HgZn4S3Se2 in Cm, monoclinic, biaxially strained by -1% in the (0001) plane by Stillinger-Weber (force field) => strain energy Es 1.637 meV/atom, ⟨σ∥⟩ (tension positive) -1.160 GPa